First-principles data

r2SCAN gives RePd5 (space group Cmmm) (+1.2% biaxial strain in the (001) plane) a length of lattice vector a of 3.945 Å, a b-axis length of 11.81 Å, a lattice parameter c of 3.838 Å, a density of 13.35 g/cc, an average nearest-neighbor distance ⟨dNN⟩ of 2.696 Å and a minimum first-shell distance around Pd of 2.683 Å. GW (G0W0@PBE) predicts that SnSSe (space group P63mc) has a theoretical smallest direct gap of 1.675 eV. PET-MAD-S 1.6 (machine-learned potential) predicts that Sc6PAs5 (space group C2/m) has an E_form of -1.62 eV atom⁻¹. PBEsol predicts that MnCrSb2O8 (space group Cmmm) (shear strain of +1.5% between the [010] and [100] directions) has a net magnetic moment μ of 0.56 Bohr magnetons per atom.